Calculated properties

a Pt adatom on Al(110) was studied in transition-state theory on RPBE with r2SCAN+rVV10's prefactor (remark: the same calculation in r2SCAN+rVV10 missed its lab check on barriers; the adatom is metastable, as it's lower once it enters or rearranges the surface; the prefactor is assumed, and may be tenfold off), where its single-path rate of place exchange between adatom and surface atom at 25 °C equals 2000 s⁻¹, its single-path rate of place exchange between adatom and surface atom at 100 °C equals 130000 s⁻¹, its single-path rate of place exchange between adatom and surface atom at 250 °C equals 1.5e+07 s⁻¹ and its single-path rate of place exchange between adatom and surface atom at 400 °C equals 2.1e+08 s⁻¹.

Within a mean-field microkinetic model on optB88-vdW//rev-vdW-DF2 (worse than guessing on published processes), thermal Ru ALD on the Ru(10-15) surface with Ru(PhEt)(1,3-CHD) precursor followed by H2O co-reactant (doses: 10 Pa for 2 s then 100 Pa for 10 s, with 5 s purges, PhEt: ethylbenzene, chd: 1,3-cyclohexadiene) (remark: this model missed its lab check; every site acts as a step edge in the model; the precursor already loosens a ligand as it lands; the model has no sink for the precursor's carbon, so any that stays limits growth; unlimited, CVD-like growth from an endless supply of gas, with solid C favoured) is found to have a net growth per cycle (GPC) of Ru at 400 °C of 10000 atoms/nm².

Within optB88-vdW//rev-vdW-DF2, Al(CH3)3F_ads + WF5_ads → Al(CH3)2F_ads + W(CH3)F5_ads over W(110) (remark: this method puts whole depositions too far uphill; a pose with a barely broken bond is lower; a bond is so stretched that an adsorbate may be little more than its pieces) is found to have an energy of reaction with all species adsorbed separately of 0.37 eV.

the aqueous cleavage of the Si-Ge bond of SiH2(OH)-GeH3 (a cluster model of SiGe) by water (helped by H3PO4) (3 further explicit waters, etchant at 1 mol/L, direct path with no adduct) was studied in ωB97M-V/SMD//B3LYP-D4 (remark: this method missed its lab check), where its ΔGRC relative to isolated reactants (T = 25 °C) equals 20.5 kJ/mol, its Gibbs energy of the first transition state relative to the separated reactants (Si-O forms, Si-Ge breaks and 2 H transfers, 25 °C) equals 98.2 kJ/mol, its ΔG(INT) relative to isolated reactants (bond cleaved, new group on central atom, T = 25 °C) equals 74.9 kJ/mol and its Gibbs free energy change from the separated reactants to the product complex at 25 °C equals -67.2 kJ/mol.

amorphous In-Ga-Zn oxide (In:Ga:Zn = 1:1:4) (defect-free) was studied in LAK on r2SCAN geometries (remark: such values missed their lab check; a learned potential made the glass), where its highest average absolute ⁶⁷Zn quadrupole coupling constant C_Q of 6 quenched models equals 22.7 MHz, its 1σ spread of the average magnitude of the ⁶⁷Zn nuclear quadrupole coupling constant (C_Q) over 6 quenched structures equals 1.6 MHz, its average magnitude of the ⁷¹Ga quadrupole coupling constant C_Q, mean of 6 quenched samples equals 14.5 MHz, its average magnitude of the ⁷¹Ga quadrupole coupling constant C_Q, minimum of 6 quenched samples equals 12.0 MHz, its mean size of the quadrupole coupling C_Q of ⁷¹Ga, highest of 6 quenched samples equals 15.6 MHz and its 1σ spread in mean magnitude of C_Q for ⁷¹Ga between 6 independently quenched samples equals 1.4 MHz.

The hydrogen–hydrogen complex (H_i–H_i) in zinc-blende gallium antimonide [F-43m] (defect charge 0, near-Cs geometry, strictly C1) was studied in RPBE at r2SCAN's lattice, where its H-H bond distance at the defect in a 64-site cell with one k-point equals 0.759 angstrom.

Within PBE0-D3(BJ)/SMD//B3LYP-D4, the aqueous cleavage of the Sc-O bond of ScF2(H2O)-OSc(OH)2(H2O) (a cluster model of Sc2O3) by acid hydrolysis with H3O⁺ (3 further explicit waters, etchant at 1 mol/L, hydrolysis) (remark: this method missed its lab check; the change with temperature is unreliable; the metal has fewer neighbors than in many solids, so may react far more easily than its film; the metal may hold too few waters; ωB97M-V's barriers on metals are below measured ones; forms with a further bridge, which can be much lower, were left out) is found to have a common logarithm of the transition-state theory (TST) rate per bond per second in 1 molar etchant at 80 °C of 6.6 and a common logarithm of the transition-state theory (TST) rate per bond per second in 1 molar etchant at 160 °C of 7.7.

the F_N substitutional defect near the Si3N4/GaN interface, polar-face model (3.2 Å from the Si3N4/Ga-face GaN(0001) interface (interface 1), on the GaN side) was studied in TASK (remark: one site in one model; shallow levels aren't counted), where its stable charge state q at EF = EV (GaN) equals 2 e and its q (EF at GaN CBM) equals 0.00 e.

Within PBEsol on HSE06 geometries, interstitial O (charge 0; 6.2 Å into the amorphous InGaZnO4 from the interface; nearest its centre are O at 0.0 Å, Zn at 1.9 Å and Zn at 2.0 Å) in a stack of amorphous SiO2 on an amorphous InGaZnO4 substrate (remark: atoms' shifts narrowly missed their lab check; one small model of the interface; includes a wider rearrangement of the stack; atoms move off their sites) is found to have a defect-induced O 1s BE shift without final-state effects (one atom 3.3 Å from the defect center, lower signed value of the 2 site types there) of -0.12 eV and a defect-induced ΔEB(O 1s) (initial state, one atom 3.3 Å from the defect center, higher of 2 distinct values there) of -0.05 eV.

the dissociation of adsorbed Al(CH3)2Cl into adsorbed Al(CH3)2 and Cl on the C-covered, Al-terminated Al3Ta(110) surface (8.6 C nm⁻²) (periodic surface cell of 1.4 square nanometres) was studied in harmonic transition-state theory on RPBE//rev-vdW-DF2 (remark: the surface itself rearranges; the layer rearranges into a higher form than its reference, and a lower one may exist; the layer rearranges into a lower form than its reference; the layer has a lower arrangement that the search missed; may include a further rebuilding of the surface; further bonds break past the saddle), where its log10 of the backward rate constant in site⁻¹ s⁻¹ at 300 °C and unit coverages equals 5.1.

Within HSE06 on r2SCAN+rVV10 geometries, non-polar orthorhombic (Pbcn) Hf0.5Zr0.5O2 with S on 1.56% of the anion sites (zero pressure, one Hf16Zr16O63S SQS) (remark: not checked against measurements) is found to have a theoretical band gap Eg (counting any defect levels) of 5.20 eV.

Within r2SCAN+rVV10, the reaction O-H* + O-PCl2* → (O)2PCl* + HCl (later ligand exchange; following O-H* + PCl3 → O-PCl2* + HCl; the grafted P is bonded to one O of the surface) on non-crystalline SiO2 with 4.1 surface OH per nm² (1.45 nm² simulation cell) (remark: one patch of a glass that a learned potential made) is found to have a P-O bond length of the newly formed bond in the product of 1.64 angstrom and a H-O bond length of the newly formed bond in the product of 0.96 angstrom.

Within optB88-vdW//rev-vdW-DF2, the reaction cyclo[CCCH2CH2CCHCH2CH2]* + O* → cyclo[CCCH2CH2CCCH2CH2]* + OH* on Ir(100) (remark: not checked against measurements) is found to have an energy of reaction with all species adsorbed separately of -0.54 eV.

W((CH3)3CN)2(N(CH3)2)2 adsorbed on Si-terminated tetragonal WSi2(112) was studied in r2SCAN+rVV10//rev-vdW-DF2 (remark: the same calculation in rev-vdW-DF2 missed its lab check), where its ΔE_ads (negative for stable adsorption) equals -3.61 eV.

The ligand transfer F* + Al(NMe2)3 → NMe2* + AlF(NMe2)2, which hands NMe2 to a top Zn atom (originally bonded to 4 F and 1 O) on (10-10) surface of fluorinated wurtzite-type ZnO, 11.9 F atoms/nm² (in-plane supercell area: 1.34 nm2) was studied in rev-vdW-DF2//r2SCAN+rVV10 (remark: not checked against measurements; its electronic state is in doubt; the surface is metastable, as it has a lower form), where its E_ads before reaction (negative = bound) equals -2.36 eV, its ΔE_rxn (separated reactants → adsorbed products, before desorption) equals -2.49 eV and its desorption energy (E_des) of the gas-phase product equals 1.36 eV.

A Ga atom (bonded to 6 O at 1.87 to 2.25 Å) in amorphous indium gallium oxide with an atomic In:Ga ratio of 1:2 (non-defective cell, melt-quench realization 6) was studied in LAK on r2SCAN geometries (remark: such values missed their lab check; a learned potential made the glass), where its ⁷¹Ga C_Q equals -28.0 MHz.

Within HSE06, Mn on Ti's site in tetragonal SrTiO3 [I4/mcm] (net spin 4 μB at charge -1 and 5 μB at charge -2) (remark: depends on the cell's size; may include a distortion of the host itself; such energies were too low in their lab check) is found to have a vertical photoionization energy for electron emission from charge state -2 of 1.96 eV and a vertical luminescence energy for valence-band hole capture, initial defect charge -2 of 1.39 eV.

TaN [P-62m] (ε-phase structure, in shear on (11-20) along [0001], other stresses relaxed) was studied in r2SCAN, where its stored elastic energy under 1.4% shear deformation equals 1.4 meV atom⁻¹, its stored elastic energy under 3.5% shear deformation equals 8.8 meV atom⁻¹, its stored elastic energy under 7% shear deformation equals 34.7 meV atom⁻¹, its stored elastic energy under 10.5% shear deformation equals 76.3 meV atom⁻¹, its stored elastic energy under 14% shear deformation equals 130.9 meV atom⁻¹ and its stored elastic energy under 17.5% shear deformation equals 193.8 meV atom⁻¹.

The chlorine–lanthanum complex (Cl_O–La_Zr) in monoclinic zirconium oxide [P2_1/c] (charge -1, spin 1/2, on the O site with 3 Zr at a mean 2.09 Å, about C1 symmetry, nucleus: Zr with 7 O at 2.06 to 2.30 Å, 3.09 Å from the atom with the most spin) was studied in r2SCAN on HSE06 geometries, where its atomic spin population (Voronoi partitioning) equals 0.181 electrons.

Within r2SCAN+rVV10, an Y monomer on bare InP(110) (remark: this method missed its lab check on barriers; a lower site may have been missed; the adatom is metastable, as it's lower once it enters or rearranges the surface; it may sink or react before it hops; it lies within the top layers, so is no ordinary adatom) is found to have a surface migration energy by the hopping mechanism, easiest direction of 0.809 eV and a surface migration energy by the hopping mechanism, second easiest direction of 1.521 eV.

interstitial H near the interface of GeO2 on Ge(110) (1.8 Å into the amorphous GeO2 from interface 2, bonded to 1 O at charge +1, bonded to 1 O at charge -1) was studied in HSE06 (remark: one site in one model; a metastable level; the H stays a proton, with its electrons on the stack's own atoms; this method missed its lab check), where its vertical (Franck–Condon) transition level from charge state -1 to 0, above EV of Ge equals -0.01 eV, its Franck-Condon relaxation energy in charge state 0 after the vertical transition from -1 equals 0.57 eV and its ΔQ (0/-1) equals 7.0 amu^½ Å.

Within DD-PBE0 on r2SCAN geometries, aluminum interstitial in amorphous HfAl2O5 (in charge state +3, EF = (E_VBM + E_CBM)/2, averaged over the most favourable site per cell) (remark: not checked against measurements; a learned potential made the glass; the glass settled further in some cells) is found to have an E_sol vs. isolated Al atom of -7.59 eV.

the gas-phase protolysis Ga(CH3)I2 + HI → GaI3 + CH4 was studied in PBE0-D3(BJ)//ωB97X-D3(BJ), where its enthalpy change from reactants to products at 298 K equals -123.4 kJ/mol.

The calcium–vacancy complex (Ca_Ga–V_O) in β-gallia [C2/m] (O site with 3 Ga neighbours at a mean 1.91 Å and Ga site with 6 O neighbours at a mean 2.00 Å, magnetic moment 0 μ_B at q = +1 and 1 μ_B at q = 0) was studied in r2SCAN (remark: one charge is never the lowest (negative U); such values missed their lab check), where its Franck–Condon energy EFC in final charge state +1, from the ground-state geometry of initial charge state 0 equals 1.92 eV.

O on C's site next to S on C's site in C [Fd-3m] (charge +1, spin 1/2, about Cs symmetry, nucleus: C with 4 C at 1.48 to 1.55 Å, 1.48 Å from the atom with the most spin, mean of 2 alike) was studied in DD-PBE0 on HSE06 geometries, where its isotropic ¹³C hyperfine coupling constant equals -26.1 MHz, its ¹³C anisotropic hyperfine parameter b (A∥ = a + 2b) equals 1.35 MHz and its atomic spin population (Voronoi partitioning) equals 0.001 electrons.

Within PBEsol, zinc-blende-type AlN alloyed with In and Gd at cation fractions of 4.17% and 4.17%, respectively (zero pressure, one Al44In2Gd2N48 SQS) (remark: not checked against measurements) is found to have an a-axis lattice constant of 4.438 angstrom.

Re on Si's site in ZrSiO4 [I41/amd] was studied in DD-RSH-CAM, where its PL band width W(300 K) for hole capture by the 0 state equals 0.81 eV.

An O atom (bonded to 2 Si at 1.64 to 1.68 Å with an angle of 135°; 3.0 Å from the defect's centre; 0.4 Å into the Si from the interface) at a Si vacancy (charge -1; spin moment 1 μB; 2.1 Å into the Si from the interface) in a stack of SiO2/Si(001) under 1.5% biaxial compressive strain was studied in PBEsol ΔSCF on HSE06 geometries (remark: atoms' shifts narrowly missed their lab check; one small model of the interface), where its initial-state contribution to the O 1s core-level shift relative to the same atom without the defect equals -0.44 eV and its ΔEB^final(O 1s), screening term only, vs. the same atom without the defect equals -0.23 eV.

The nearest metal to an H on metal at an O vacancy holding one H (charge -1; with two electrons trapped on metals) in amorphous In-Ga oxide (In:Ga = 2:1) was studied in r2SCAN ΔSCF (remark: not checked against measurements; a learned potential made the glass; most sites may ionize in a larger cell; some sites aren't minima in HSE06; some sites include a lasting rearrangement of the glass; most sites are probably less stable than at charge +1), where its Ga 2p XPS BE shift variability between sites where the probed atom is Ga (1 SD, n = 15) equals 0.30 eV.

Within r2SCAN, an O atom (bonded to 2 Ga and 1 Zn; 3.10 Å from the defect) at an O vacancy holding one H (charge +1; as H on metal; the missing O was bonded to 1 Ga and 2 Zn; nearest metals Zn at 2.0 Å, Ga at 2.1 Å, Zn at 2.3 Å, Ga at 2.9 Å and Ga at 3.2 Å) in amorphous Ga-Zn oxide (Ga:Zn = 1:1) (remark: not checked against measurements; a learned potential made the glass; without the cell's charged background, about 0.2 eV higher per unit of positive charge; with the core hole its sign may differ) is found to have a ΔEB(O 1s, initial state) with respect to the pristine-film O average of 0.36 eV and an initial-state O 1s core-level shift (CLS) from the same atom's binding energy in the pristine structure of 0.65 eV.

Within PBEsol ΔSCF on r2SCAN+rVV10 geometries, an N atom (in C12H33HfN4; bonded to H, 2 C and Hf) of reacted Hf(NEtMe)4 (turned into C12H33HfN4 (with H from the slab, on Ga and O)) on non-crystalline InGaZnO4 carrying 6.9 OH per nm² of surface (at a coverage of 0.43/nm²) (remark: not checked against measurements; one small patch, and a learned potential made the glass; the surface is metastable, as it has a lower form; other products may be lower) is found to have a N 1s CLS (reference: N bound to 2 C and 1 Hf in gas-phase TEMAHf) of 1.51 eV.

Within ωB97X-D3(BJ), the protolytic elimination of HCl from RuCl4 + HCOOH to form Ru(HCOO)Cl3 in the gas phase is found to have a separation between the H and O atoms of the second reactant's reacting bond of 0.97 angstrom and a Mayer bond order in reactant 2 of the H–O bond involved in the reaction of 0.95.